Calculated properties

The etch step ClF3(g) → ClF2 (on 1 Al and 1 O) + F (on 1 Al) (ClF3 breaking its Cl-F bond) on bare amorphous Al2O3 (1.11 nm² cell) was studied in HSE06-D3(BJ)//r2SCAN+rVV10 (remark: a lower product lies off this path; one patch of a glass that a learned potential made), where its calculated E<sub>gap</sub> (thin slab, incl. surface states, products adsorbed) equals 4.37 eV.
The etch step (*O)2SiF2 + HCl(g) → (*O)SiClF2 + *OH (HCl breaking the Si-O back bond; once the site has reacted with 1 HF) on amorphous SiO<sub>2</sub> with a free OH density of 1.4 nm⁻² (Si center, neighbors before reaction F (1.58 Å), F (1.58 Å), O (1.59 Å) and O (1.61 Å), scission of the 1.59 Å bond, 1.45 nm² cell) was studied in HSE06-D3(BJ)//r2SCAN+rVV10 (remark: one patch of a glass that a learned potential made; one site of one small amorphous model; the surface is metastable, as it has a lower form), where its calculated pre-reaction bandgap of the thin slab with surface states equals 7.12 eV, its E<sub>HOMO</sub> − E<sub>vac</sub> of the slab before reaction equals -9.14 eV, its vacuum-referenced lowest unoccupied eigenvalue of the slab prior to the step equals -2.01 eV and its calculated E<sub>gap</sub> (thin slab, incl. surface states, products adsorbed) equals 6.84 eV.